Q: What does RPBE//rev-vdW-DF2 give for the reaction CH3C(C)CC(CH3)CO* → CH3C(C)CCCH3* + CO* on Ru(10-11)?
A: The barrier height from the adsorbed reactant to the transition state is 0.82 eV.

Task: estimate the rev-vdW-DF2 result for the fragmentation of adsorbed (CH3)3CN into adsorbed CH3C(CH2)(CH3)N and one hydrogen adatom on the Si-terminated (112) face of tetragonal MoSi2 with silicon predeposited at an areal density of 16.9 atoms/nm² (1.24 nm² cell) (remark: the layer has a lower arrangement that the search missed; the surface itself rearranges; counts from the reactant's rearranged layer).
Answer: length of the breaking C-H bond in the transition state 1.79 Å, TS imaginary mode frequency with a frozen slab (absolute value) 998 cm-1, net adsorbate charge at the transition state from Bader analysis -1.83 e and zero-point energy correction to the forward activation energy -0.18 eV

Q: What does HSE06 on r²SCAN geometries give for an O atom (bonded to 2 In and 1 Zn at 1.92 to 2.14 Å) in amorphous multicomponent oxide with In, Ga and Zn cations in a mole ratio of 5:1:6 (defect-free, quenched sample 4) (remark: such values missed their lab check; a learned potential made the glass)?
A: The C_Q(¹⁷O) is 4.88 MHz.

Task: estimate the PBEsol on HSE06 geometries result for the (F_i + Al_Si) complex in α-quartz silica (P3221) (charge -1, spin 1/2, about C1 symmetry, nucleus: Si with 4 O at 1.63 to 1.70 Å and 1 F at 1.75 Å, 1.7 Å from the atom with the most spin).
Answer: Voronoi atomic spin population ρ -0.010 electrons

Q: What does DFT (r2SCAN) give for the (V_Zr + Si_Hf) complex in ordered Hf0.5Zr0.5O2 (Pc) (polar orthorhombic phase, Hf and Zr in alternate (001) planes, charge -4, C1 symmetry)?
A: The average Si–O bond length over 2 bonds to the defect Si is 1.607 Å and the total spin magnetic moment is 0 μ_B.

Q: What does B3LYP-D4/C-PCM give for the second intermediate in the aqueous cleavage of the Ga-As bond of Ga(OH)2(H2O)-AsH2 (a cluster model of GaAs) by acetic acid (3 further explicit waters, etchant at 1 mol/L, a path on which the metal first binds the new group; at this point: with the bond whole and a new group other than water on the metal)?
A: The Ga–As distance to the leaving group is 2.823 Å.

Q: What does RPBE give for an unsaturated bond on a Si atom bonded to three other Si atoms, close to the interface of Al2O3 on Si(001) (0.9 Å into the Si from interface 1, the upper (001) face of Si against Al2O3, total charge 0, reaction: Si-H + HF → Si-F + H2) (remark: one path at one site in one model; the bonds that change differ from those named; not checked against measurements)?
A: The relative energy of the initial configuration (zero: neutral passivated defect alone + gaseous HF) is 0.29 eV, the TS energy vs. isolated neutral passivated site + HF(g) is 1.92 eV, the energy of the final state with respect to the neutral passivated site alone and a free HF molecule is 0.33 eV and the ΔE_rxn (separated reactants → separated products) is -0.56 eV.

Task: estimate the optB88-vdW//rev-vdW-DF2 result for the elementary step WOF* + * → WO* + F* on tetragonal WSi2(112) with Si termination (remark: this method puts whole depositions too far uphill).
Answer: reaction energy E_rxn, non-interacting separate adsorbates -0.35 eV

Q: What does PBE0-D3(BJ)//ωB97X-D3(BJ) give for dissociative electron attachment to gas-phase BCl2(NH2) producing BCl2⁻ and NH2 (remark: not checked against measurements)?
A: The thermochemical threshold at 0 K is 4.48 eV.

Q: What does r²SCAN-D4//ωB97X-D3(BJ) give for the gas-phase dissociative electron attachment e⁻ + InCl(NEt2) → In(NEt2) + Cl⁻ (remark: not checked against measurements)?
A: The thermochemical threshold at 0 K is -0.93 eV.

Q: What does HSE06 on r²SCAN+rVV10 geometries give for a free-standing (-101) slab of monoclinic (P21/c) HfO2 with 3 cation layers (bare) (remark: not checked against measurements; the film left that phase as it relaxed, and what it became depends on the search)?
A: The surface excess energy per unit area relative to the parent crystal, averaged over both sides is 1.283 J m⁻², the energy measured from that of the bulk P21/c monoclinic structure is 926.2 meV per cation and the absolute vacuum-level difference between the two surfaces is 0.00 eV.

Task: estimate the binary-encounter-Bethe (BEB) theory on Hartree-Fock orbitals with an ωB97M-V threshold result for gaseous HfCl2(OtBu) (name: (tert-butoxo)dichlorohafnium) (remark: not checked against measurements; Hartree-Fock's electronic state may differ from DFT's).
Answer: 8 eV total electron ionisation (EI) cross-section 0.130 Å², 10 eV total electron ionisation (EI) cross-section 0.465 Å², 12 eV total electron ionisation (EI) cross-section 0.748 Å², 15 eV total electron ionisation (EI) cross-section 2.57 Å², 20 eV total electron ionisation (EI) cross-section 7.45 Å² and 30 eV total electron ionisation (EI) cross-section 14.4 Å²

Q: What does r²SCAN + Landauer transport give for C (interstitial) at a grain boundary in RuAl (CsCl prototype, asymmetric Σ75, (3 -4 0)/(2 -11 10), 52.2°) (site ranked 113 of 125 from the most stable by a learned potential, 0.75 solute atoms per nm²) (remark: this method missed its lab check on pure metals' clean boundaries)?
A: The solute contribution to the specific grain boundary resistance is 0.242 fΩ m², the resistance-area product is 1.58 fΩ m², the mean electron reflectance with the (3 -4 0) grain as the incident side is 68.2 %, the mean electron reflectance with the (2 -11 10) grain as the incident side is 68.3 % and the Landauer conductance per unit cross-sectional area is 0.4315 ×10¹⁵ S/m².

Q: What does r²SCAN + SOC + Boltzmann transport give for LaNi2Si (R-3m) (remark: the same calculation in r2SCAN missed its lab check)?
A: The ρph along the a axis at 373 K is 16.0 uOhm cm, the electrical resistivity due to phonon scattering at 373 K, current along c is 61.5 uOhm cm and the ρph,avg at 373 K (average over directions) is 21.3 uOhm cm.

Q: What does r²SCAN with HSE06 band edges give for a Li_i center in α-aluminum fluoride (remark: a lower state may be missing; a further charge may be stable)?
A: The maximum stable charge state, q_max is 1 e and the lowest stable defect charge state is 0.00 e.

Q: What does LAK on r²SCAN geometries give for an O atom (bonded to 3 Ga; 3.25 Å from the defect) at an O vacancy (charge +2; the missing O was bonded to 3 Ga; nearest metals Ga at 2.4 Å, Ga at 2.4 Å, Ga at 3.0 Å, Ga at 3.2 Å and Ga at 3.5 Å) in a-Ga2O3 (remark: such values missed their lab check; a learned potential made the glass; includes a lasting rearrangement of the glass)?
A: The C_Q(¹⁷O) is 5.23 MHz.

Task: estimate the scalar-relativistic r²SCAN result for the isolated neutral Zn–Ba diatomic system (lowest electronic state found, the interaction energy over the bare nuclei's repulsion) (remark: not checked against measurements).
Answer: screening function at r = 1.3 Å 0.00272, screening function at r = 1.4 Å 0.00201, screening function at r = 1.5 Å 0.00148, screening function at r = 1.6 Å 0.00110, screening function at r = 1.8 Å 0.000616 and screening function at r = 2 Å 0.000350

Task: estimate the transition-state theory on optB88-vdW//r²SCAN+rVV10 result for the reaction [C4H9O]* + Ru(tmm)(CO)3 → [C4H9O]Ru(tmm)(CO)2* + CO (Ru(tmm)(CO)3 = tricarbonyl(trimethylenemethane)ruthenium) at a full inhibitor layer of butanal (bound by butanal + H* → C4H9O*; 3.0 per nm²), less one molecule per cell, on hydroxylated m-ZrO2(-111) with 4.5 × 10¹⁴ bridging OH/cm² (1.33 nm² cell, gas at 10 Pa) (remark: not checked against measurements; an unconfirmed saddle; with estimated vibrations).
Answer: log10 of the first-order rate constant for reaction of the adsorbed species, in s⁻¹, at 250 °C -6.1

Q: What does DFT (r2SCAN) give for C2/m β-Ga2O3 with 2.5% Si substitution on the Ga sublattice (9.5×10²⁰ dopants/cm³) (periodic array of neutral dopants, site beside 4 O, at the undoped r2SCAN lattice) (remark: not checked against measurements)?
A: The SOC-induced change in EF − E_CBM (undoped host, rigid-band approximation, same electron concentration) is 0.000 eV.

Task: estimate the binary-encounter-Bethe (BEB) theory on Hartree-Fock orbitals with an ωB97M-V threshold result for gaseous ZnCl2(PH3) (name: dichloro(phosphine)zinc) (remark: not checked against measurements).
Answer: Maxwellian-averaged ionization rate coefficient at an electron temperature of 2 eV 2.8e-16 m³/s, Maxwellian-averaged ionization rate coefficient at an electron temperature of 3 eV 2.6e-15 m³/s, Maxwellian-averaged ionization rate coefficient at an electron temperature of 5 eV 1.8e-14 m³/s and Maxwellian-averaged ionization rate coefficient at an electron temperature of 10 eV 9.5e-14 m³/s

Q: What does optB88-vdW//rev-vdW-DF2 give for the reaction SiH2F* → SiHF* + H* on Si-terminated C49-TiSi2(021) (axes a < c < b) (remark: not checked against measurements)?
A: The reaction energy E_rxn, non-interacting separate adsorbates is -0.09 eV.

Task: estimate the RPBE//rev-vdW-DF2 result for a (100) slab of CuAl (C2/m) (outer planes as cut: Cu/Al/Al/Cu at depths of 0.0/0.1/0.5/1.3 Å, axes: 12.1 × 4.1 × 6.9 Å) (remark: not checked against measurements).
Answer: E_surf 1.23 J m⁻²

Task: estimate the LDA on r²SCAN+rVV10 geometries result for a vacancy of O at the 180° domain wall on (100) in tetragonal PbTiO3 (with a and b clamped to SrTiO3, charge +2, defect at (0, 0.5, 0.5) of the non-polar parent's cell, one defect per 65 Å² of wall) (remark: not checked against measurements; uncorrected for its images' field, which can attract the wall).
Answer: defect binding energy at the domain wall, where positive values favour binding 0.327 eV and absolute domain-to-domain energy difference of the defect 0.002 eV

Q: What does hybrid DFT (HSE06) give for oxygen vacancy (V_O) in the vicinity of the SiO2/GaN(1-100) interface (2.2 Å into the amorphous SiO2 from interface 2, at a site bonded to 2 Si) (remark: one site in one model; a metastable level; this method missed its lab check; includes rebonding)?
A: The optical (vertical) defect level for charge +1 → 0, referenced to the valence band edge of GaN is 2.64 eV, the relaxation energy after the vertical transition from charge +1 to 0 is 1.71 eV, the optical (vertical) defect level for charge 0 → +1, referenced to the valence band edge of GaN is -0.11 eV, the relaxation energy after the vertical transition from charge 0 to +1 is 1.05 eV and the offset ΔQ of the potential energy minima in the configuration coordinate diagram, +1/0 is 2.7 amu^½ Å.

Task: estimate the PW6B95-D3(BJ)//ωB97X-D3(BJ) result for the vapor-phase conversion of NiCl2 and AlH3 into NiHCl and AlH2Cl by exchange of ligands (remark: not checked against measurements).
Answer: enthalpy change of the reaction at 298 K -14.8 kJ/mol

Q: What does HSE06-D3(BJ)//r²SCAN+rVV10 give for a neutral Si atom on Ge's site in Ge(001)-(2×1):H (1.28 nm² cell) (remark: r2SCAN+rVV10 missed its lab check)?
A: The surface-layer segregation energy, referenced to the ninth layer, negative if favourable is -0.12 eV, the layer-9-to-layer-2 segregation energy, negative values favour segregation is 0.00 eV, the ΔE_seg (L9 → L3, trough site between dimer rows), <0 favourable is 0.04 eV, the segregation energy from the ninth to the third atomic layer (under a dimer row), negative if favourable is -0.04 eV, the energy change on moving the atom from the ninth to the fourth layer, between dimer rows is 0.04 eV and the E_seg(9→4), site below a dimer row, negative = favourable is -0.05 eV.

Q: What does DFT (r2SCAN) give for Pt on Si's site next to interstitial H in diamond cubic Si (Fd-3m) (net spin 0 μB at charge +1 and 1 μB at charge 0) (remark: such values missed their lab check)?
A: The full width at half maximum of the emission band at 0 K for electron capture at charge +1 is 0.06 eV and the PL FWHM (0 K, hole capture, initial charge 0) is 0.05 eV.

Task: estimate the rev-vdW-DF2//r²SCAN+rVV10 result for Cl/Cu(111) with 18.2 Cl atoms nm⁻² adsorbed on the originally clean surface (0.66 nm² cell) (remark: a rebuilt layer, which a real surface needn't reach; r2SCAN+rVV10 missed its lab check on level shifts; r2SCAN+rVV10's magnetism here may be an artefact).
Answer: work function 6.02 eV and ΔWF vs. unmodified surface 0.96 eV

Task: estimate the r²SCAN+rVV10 result for the reaction Si-C + HF → Si-F + H-C of one molecule with one Si-C bond in non-crystalline SiOCN with 11 atom % H (represented by Si40O40N18C10H14) (at one 1.98 Å bond picked for a low product, with the attacked Si bonded to 3 O and 1 C, and the leaving C to 2 H and 2 Si at angles of 101°, 102° and 140° to the bond) (remark: this method missed its lab check on reaction energies; the glass is a bond-switching model).
Answer: free energy change of the reaction at 25 °C with every gaseous species at 1 bar -3.03 eV, free energy change of the reaction at 400 °C with every gaseous species at 1 bar -2.50 eV and free energy change of the reaction at 900 °C with every gaseous species at 1 bar -1.81 eV

Q: What does hybrid DFT (HSE06) give for an O_N center in wurtzite aluminum nitride (P63mc) (charge 0, spin 1/2, about Cs symmetry, nucleus: Al with 3 N at 1.86 to 1.87 Å and 1 O at 1.87 Å, 3.2 Å from the atom with the most spin) (remark: this charge is never the stable one; the isotropic part lacks core polarization)?
A: The aluminum-27 A-tensor principal value closest to zero is 16.0 MHz, the intermediate-magnitude principal component of A(²⁷Al) is 16.4 MHz and the largest-magnitude principal component of A(²⁷Al) is 20.9 MHz.

Task: estimate the r²SCAN on HSE06 geometries result for Cl on C's site in 4H-SiC (P63mc) (4H polytype, charge 0, spin 1/2, on the hexagonal site of C, about Cs symmetry, nucleus: C with 4 Si at 1.83 to 1.91 Å, 1.83 Å from the atom with the most spin, mean of 2 alike).
Answer: Voronoi atomic spin population ρ 0.032 electrons

Q: What does PBEsol on r²SCAN geometries give for Ru diffusion via vacancies in niobium (Nb) (Im-3m) (on Nb's site, paired with a vacancy of Nb) (remark: not checked against measurements)?
A: The migration barrier in all three dimensions is 1.74 eV, the E_saddle,max (solute hops) − E_min (solute–vacancy pair) is 1.74 eV and the solute–vacancy binding enthalpy at 0 K (positive when the pair is bound) is 0.21 eV.